Computed values

Crystal & Space group & Functional & ab-plane effective electron mass [m0] & Electron effective mass along c [m0] \\
\hline
AgCoInF$_6$ & No. 163 & r²SCAN+U & 0.50 & 0.56 \\